{"compound": "low-density amorphous structure of InGaZnO₄ at 5.24 grams per cubic centimetre", "system": "O atom (neighbours Ga at 1.82 Å (which has 4 O), Ga at 1.91 Å (4 O), Ga at 1.92 Å (4 O); 1.84 Å from the defect) at an O vacancy (charge +2; the missing O was bonded to 1 In and 2 Ga; nearest metals Ga at 1.9 Å, Ga at 2.2 Å, In at 2.7 Å, Ga at 3.2 Å and Zn at 3.5 Å), spectrum broadened by 1 eV, photon energies calibrated using the experimental ZnO peak", "method": "LAK with a full core hole on r2SCAN geometries", "remark": "such values missed their lab check; a learned potential made the glass", "onset of the O K-edge absorption (where the cross-section reaches 0.25 Mb) [eV]": 532.22, "centroid of the O K-edge absorption (over 528 to 548 eV) [eV]": 538.99, "peak energy of the O K-edge absorption (1st of 4 peaks) [eV]": 533.3, "peak energy of the O K-edge absorption (2nd of 4 peaks) [eV]": 535.3, "peak energy of the O K-edge absorption (3rd of 4 peaks) [eV]": 538.7, "peak energy of the O K-edge absorption (4th of 4 peaks) [eV]": 541.9}
{"compound": "a-InGaZnO (In:Ga:Zn = 2:1:1)", "system": "O atom (neighbours In at 2.08 Å (which has 6 O), In at 2.09 Å (6 O), In at 2.16 Å (6 O)), sample 8, generated by quenching, no defect introduced, smeared by 1 eV, energy axis anchored to the peak position measured for ZnO", "method": "LAK with a full core hole on r2SCAN geometries", "remark": "such values missed their lab check; a learned potential made the glass", "onset of the O K-edge absorption (where the cross-section reaches 0.25 Mb) [eV]": 531.42, "centroid of the O K-edge absorption (over 528 to 548 eV) [eV]": 538.07, "peak energy of the O K-edge absorption (1st of 2 peaks) [eV]": 533.2, "peak energy of the O K-edge absorption (2nd of 2 peaks) [eV]": 538.2}
{"compound": "gallium zinc oxide (amorphous, 2 Ga per 1 Zn)", "system": "O atom (neighbours Ga at 1.82 Å (which has 4 O), Zn at 1.93 Å (4 O), Zn at 1.94 Å (4 O)), sample 2, generated by quenching, no defect introduced, smeared by 1 eV, energy axis anchored to the peak position measured for ZnO", "method": "r2SCAN with a full core hole", "remark": "such values missed their lab check; a learned potential made the glass", "onset of the O K-edge absorption (where the cross-section reaches 0.25 Mb) [eV]": 532.41, "centroid of the O K-edge absorption (over 528 to 548 eV) [eV]": 538.38, "peak energy of the O K-edge absorption (1st of 2 peaks) [eV]": 535.5, "peak energy of the O K-edge absorption (2nd of 2 peaks) [eV]": 542.5}
{"compound": "indium gallium oxide (amorphous, 2 In per 1 Ga)", "system": "O atom (of a hydroxyl; neighbours In at 2.12 Å (which has 6 O), In at 2.17 Å (6 O), In at 2.34 Å (6 O); H at 0.998 Å; 1.0 Å from the defect) at interstitial H (charge +1; as a hydroxyl; nearest metals In at 2.4 Å, In at 2.4 Å, In at 2.7 Å, Ga at 2.7 Å and Ga at 2.9 Å), spectrum broadened by 1 eV, photon energies calibrated using the experimental ZnO peak", "method": "r2SCAN with a full core hole", "remark": "such values missed their lab check; a learned potential made the glass", "onset of the O K-edge absorption (where the cross-section reaches 0.25 Mb) [eV]": 533.28, "centroid of the O K-edge absorption (over 528 to 548 eV) [eV]": 539.51, "peak energy of the O K-edge absorption (1st of 4 peaks) [eV]": 534.6, "peak energy of the O K-edge absorption (2nd of 4 peaks) [eV]": 537.0, "peak energy of the O K-edge absorption (3rd of 4 peaks) [eV]": 538.8, "peak energy of the O K-edge absorption (4th of 4 peaks) [eV]": 545.6}
{"compound": "a-InGaZnO (In:Ga:Zn = 1:2:1)", "system": "O atom (neighbours Zn at 1.97 Å (which has 5 O), In at 2.06 Å (5 O), In at 2.12 Å (6 O)), sample 7, generated by quenching, no defect introduced, smeared by 1 eV, energy axis anchored to the peak position measured for ZnO", "method": "LAK with a full core hole on r2SCAN geometries", "remark": "such values missed their lab check; a learned potential made the glass", "onset of the O K-edge absorption (where the cross-section reaches 0.25 Mb) [eV]": 531.04, "centroid of the O K-edge absorption (over 528 to 548 eV) [eV]": 538.24, "peak energy of the O K-edge absorption (1st of 3 peaks) [eV]": 532.9, "peak energy of the O K-edge absorption (2nd of 3 peaks) [eV]": 538.9, "peak energy of the O K-edge absorption (3rd of 3 peaks) [eV]": 545.3}
{"compound": "amorphous Ga-Zn oxide (Ga:Zn = 1:1)", "system": "O atom (neighbours Ga at 1.90 Å (which has 4 O), Ga at 1.97 Å (5 O), Zn at 2.01 Å (4 O), Zn at 2.12 Å (5 O)), defect-free, quenched sample 2, rearranged to a lower form, 1 eV broadening, energy scale calibrated to ZnO's measured peak", "method": "r2SCAN with half a core hole", "remark": "such values missed their lab check; a learned potential made the glass", "onset of the O K-edge absorption (where the cross-section reaches 0.25 Mb) [eV]": 532.83, "centroid of the O K-edge absorption (over 528 to 548 eV) [eV]": 539.06, "peak energy of the O K-edge absorption (1st of 3 peaks) [eV]": 535.2, "peak energy of the O K-edge absorption (2nd of 3 peaks) [eV]": 538.2, "peak energy of the O K-edge absorption (3rd of 3 peaks) [eV]": 544.3}
{"compound": "gallium zinc oxide (amorphous, 5 Ga per 1 Zn)", "system": "O atom (neighbours Ga at 1.81 Å (which has 4 O), Ga at 1.85 Å (4 O), Zn at 1.99 Å (4 O)), sample 2, generated by quenching, no defect introduced, smeared by 1 eV, energy axis anchored to the peak position measured for ZnO", "method": "r2SCAN with half a core hole", "remark": "such values missed their lab check; a learned potential made the glass", "onset of the O K-edge absorption (where the cross-section reaches 0.25 Mb) [eV]": 532.70, "centroid of the O K-edge absorption (over 528 to 548 eV) [eV]": 539.28, "peak energy of the O K-edge absorption (1st of 4 peaks) [eV]": 534.7, "peak energy of the O K-edge absorption (2nd of 4 peaks) [eV]": 537.0, "peak energy of the O K-edge absorption (3rd of 4 peaks) [eV]": 539.2, "peak energy of the O K-edge absorption (4th of 4 peaks) [eV]": 542.6}
{"compound": "a-InGaZnO (In:Ga:Zn = 2:1:2)", "system": "O atom (neighbours Zn at 1.95 Å (which has 4 O), Ga at 2.15 Å (5 O), In at 2.18 Å (6 O), In at 2.24 Å (6 O); 3.5 Å from the defect) at an O vacancy (charge 0; the missing O was bonded to 2 Ga and 1 Zn; nearest metals Ga at 1.3 Å, Zn at 1.9 Å, Ga at 2.7 Å, Zn at 2.8 Å and In at 3.4 Å), spectrum broadened by 1 eV, photon energies calibrated using the experimental ZnO peak", "method": "r2SCAN with a full core hole", "remark": "such values missed their lab check; a learned potential made the glass; includes a lasting rearrangement of the glass", "onset of the O K-edge absorption (where the cross-section reaches 0.25 Mb) [eV]": 531.77, "centroid of the O K-edge absorption (over 528 to 548 eV) [eV]": 538.19, "peak energy of the O K-edge absorption (1st of 3 peaks) [eV]": 533.6, "peak energy of the O K-edge absorption (2nd of 3 peaks) [eV]": 538.0, "peak energy of the O K-edge absorption (3rd of 3 peaks) [eV]": 540.9}